Within r²SCAN, Al5GaPBi2Sb3 in Cm is found to have a volume of 28.6 Å³/atom.
Within rVV10, MnMgSi in P4/nmm (uniaxially strained by -1.2% along [001]) is found to have an energy relative to the unstrained cell of 0.998 meV/atom and a uniaxial stress, positive in tension of -1.747 GPa.